Simulation summary

K₄Ca(CN₂)₃ [Im3̄m] by r²SCAN -> average volume per atom 15.9 A^3/atom